Calculated properties

monoclinic Al₂Te₅ [C2/m], two-dimensional crystal, 1L nanosheet; vdW-DF-C09; calculated energy gap 1.39 eV
tetragonal Pd₆ZnSi [I4/mmm], (100) surface, film thickness 10.1 Å; r2SCAN+rVV10 (remark: doubtful); density of states within about 0.2 eV of the Fermi energy 0.521 states/eV per atom
monoclinic GeSi₇C₇Sn [Cm], V(C)⁰ (site 5 of 7), vs. pure elements, 48 atoms/cell; SG4 (remark: doubtful: it includes the strain energy of another functional's geometry); defect formation energy 1.40 eV
monoclinic CsH₆AsC₂Se₂ [C2/c], Si(As), 1 out of 4; HSEsol; calculated largest gap near EF 1.829 eV; calculated occupied-unoccupied gap 1.589 eV; total spin magnetic moment of the cell 1 Bohr magnetons; maximum site-projected spin moment 0.301 Bohr magnetons
monoclinic Ge₇Si₂C₃ [Cm], V(C)⁰ (site 2 of 3), 36-atom simulation cell; DFT-LDA; density of states within about 0.4 eV of the Fermi energy 0.164 states/eV per atom
tetragonal Sc₂AgGa [P4/mmm], (110) surface, film thickness 9.3 Å; HSE06 hybrid DFT; density of states within about 0.2 eV of the Fermi energy 0.597 states/eV per atom
orthorhombic Zr₃AlO [Cmcm], V(Zr)⁰ (15-fold site), 30-atom simulation cell; HSE06 hybrid DFT; density of states within about 0.4 eV of the Fermi energy 0.484 states/eV per atom
monoclinic NiSi [C2/m]; optB86b-vdW (remark: doubtful: it includes the strain energy of another functional's geometry); formation energy per atom -0.40 eV/atom [experimental value: NiSi (Pnma): formation enthalpy = -86.1 kJ/mol (298 K)]
tetragonal Co₉B₂Ge₄ [I4̄2m], Coᵢ⁰, vs. pure elements, 30 atoms/cell; r2SCAN meta-GGA; defect formation energy 1.00 eV
rhombohedral Cu₆Zn [R3̄], Hg(Zn), 1 out of 4; r2SCAN+SOC (remark: doubtful: it includes the strain energy of another functional's geometry); substitutional energy 0.82 eV
orthorhombic TiNi₂Cu [Pmmn], Mg(Ti), 1 out of 8; HISS; density of states within about 0.4 eV of the Fermi energy 0.372 states/eV per atom
rhombohedral InSbSe₂ [R3̄m], (101̄0) surface, film thickness 12.0 Å; DFT-LDA (remark: doubtful: it includes the strain energy of another functional's geometry); surface energy 0.45 J/m^2
tetragonal Pt₂Pd₃Cu [P4/mmm], (110) surface, film thickness 7.8 Å; r2SCAN meta-GGA; mean NN distance 2.634 Å; film thickness measured between the outermost atomic centers 5.915 Å; minimum nearest-neighbour distance 2.536 Å
trigonal K₂AgVCl₆ [P3̄m1]; DFT (PBEsol); density of states within about 0.4 eV of the Fermi energy 0.405 states/eV per atom; spin polarization around the Fermi energy 99.91 %; maximum site-projected spin moment 1.794 Bohr magnetons
monoclinic Na₆LaLuAs₄ [C2/m]; PBEsol+D3(BJ) (remark: doubtful: it includes the strain energy of another functional's geometry); energy of mixing ΔE_mix (reference states: Na₃LaAs₂ and Na₃LuAs₂, both in space group P3̄m1) 11.22 meV per atom
BaSr₂FeO₅, thin film exposing the (010) face, thickness: approx. 12 Å, indexing: ordered cell, substitution: S for outermost O; r2SCAN meta-GGA (remark: doubtful); work function Φ 3.89 eV